Simulation summary

According to LDA (VWN), an antifluorite Li2S(110) slab in #225 (4.0 Å film) has a computed smallest direct gap of 3.406 eV. At the DFT (r2SCAN) level, a slab cut parallel to the (110) plane of Cs2TlVF6 (about 13 Å thick, with Cl for the outermost F) shows an ionization potential of 5.1 eV. At the hybrid DFT (HSE06) level, YNi4As2 in P42/mnm shows a density of states within about 0.4 eV of the Fermi level of 0.506 states/eV per atom. According to DFT (r2SCAN), a Ba4Sr4Ca5(100) slab in #87 (7.4 Å film) has a mean distance to the nearest neighbour of 3.984 Å, a distance between the film's outermost nuclei of 7.045 Å and a shortest distance between two atoms of 3.767 Å. At the DFT (r2SCAN) level, a neutral Cu interstitial in SrCu2Al3 in Cmcm (24-atom cell) shows a density of states within about 0.4 eV of the Fermi level of 0.213 states/eV per atom. At the SevenNet-0 (machine-learned potential) level, CsRu2P2 in #139 shows a shear modulus (Hill average) of 18.62 GPa, a Young's modulus (Hill average) of 49.68 GPa, an elastic constant C11 of 112.4 GPa, an elastic constant C12 of 71.74 GPa, an elastic constant C13 of 21.80 GPa and an elastic constant C33 of 52.80 GPa. At the DFT (PBEsol) level, neutral antisite copper on the ruthenium sublattice in RuCu3Zn4 in #123 (32-atom cell, from the pure elements) shows a formation energy of 0.0 eV. At the DFT (LDA) level, a slab cut parallel to the (101) plane of Pd2AgCu3 (about 8 Å thick ({310} on the underlying cubic axes), with Au for the outermost Cu) shows a density of states within about 0.2 eV of the Fermi level of 0.367 states/eV per atom. At the DFT (r2SCAN) level, gold incorporated on the copper sublattice in Ba2IrCu in #160 (1 in 7) shows a lattice constant a of 4.421 Å, a lattice constant c of 25.44 Å, a mean distance from the doped site to its 3 nearest neighbours of 2.704 Å and a change in volume per atom of 1.542 %. At the SevenNet-0 (machine-learned potential) level, a neutral silicon monovacancy in Ge3Si in #26 (32-atom cell, Ge-rich) shows a formation energy of 1.2 eV. At the WC level, a Sr2TeBr2(11-20) slab in #164 (9.5 Å film) shows an ionization potential of 5.1 eV. At the DFT (PBEsol) level, germanium incorporated on the arsenic sublattice in AsOF in #9 (1 in 12) shows a net spin moment of the cell of 1 μB. According to PET-OMat-S (machine-learned potential), FeCo6Pd in #156 has a volume of 12 Å³/atom. At the DFT (r2SCAN) level, BaZrP2 in C2/m shows a lattice constant a of 6.913 Å, a lattice constant b of 3.993 Å, a lattice constant c of 7.604 Å, a density of 4.824 g/cm³, a mean distance to the nearest neighbour of 2.829 Å and a mean distance from Zr to its 6 nearest neighbours of 2.712 Å. According to vdW-DF3-opt1, a CaZn2Bi2(10-11) slab in #164 (10.4 Å film) (remark: doubtful: it includes the strain energy of another functional's geometry) has a surface energy of 0.4 J/m2. According to hybrid DFT (HSE06), a PdAl2(110) slab in #225 (6.2 Å film) (remark: doubtful) has a density of states within about 0.2 eV of the Fermi level of 0.559 states/eV per atom. At the EV93 level, a neutral selenium monovacancy (site 2 of 5) in HfPt3Se5Te3 in #156 (36-atom cell) shows a density of states within about 0.4 eV of the Fermi level of 0.331 states/eV per atom. According to DFT (r2SCAN), TiRh2Ge in I4/mmm has a density of states within about 0.4 eV of the Fermi level of 0.454 states/eV per atom, a shear modulus (Hill average) of 78.22 GPa, a Young's modulus (Hill average) of 210.0 GPa, a Poisson's ratio (Hill average) of 0.342, a longitudinal speed of sound in a polycrystal of 5.823 km/s and a transverse speed of sound in a polycrystal of 2.851 km/s. According to rMS-RPBEl, YbCu4Cd in F-43m (remark: doubtful) has a density of states within about 0.4 eV of the Fermi level of 0.483 states/eV per atom. According to DFT (PBEsol), a Co4PdNi(010) slab in #38 (7.6 Å film) has a density of states within about 0.2 eV of the Fermi level of 1.111 states/eV per atom, a spin polarisation near the Fermi level of -74.73 % and a largest spin moment on one atom of 1.999 μB. At the rev-vdW-DF2 level, a TiAl5(010) slab in #12 (8.5 Å film) shows a density of states within about 0.2 eV of the Fermi level of 0.527 states/eV per atom. According to TM, a neutral Se vacancy (site 3 of 3) in a sheet of In3GaSe3S (32-atom cell, from the pure elements) (remark: doubtful: it includes the strain energy of another functional's geometry) has a formation energy of 2.0 eV. According to DFT (r2SCAN), a FeCo4(100) slab in #87 (9.4 Å film) has a mean distance to the nearest neighbour of 2.387 Å, a distance between the film's outermost nuclei of 8.533 Å and a shortest distance between two atoms of 2.339 Å. At the HISS level, a HfNb2TiO8(100) slab in #44 (10.1 Å film) (remark: doubtful: it includes the strain energy of another functional's geometry) shows a surface energy of 0.7 J/m2.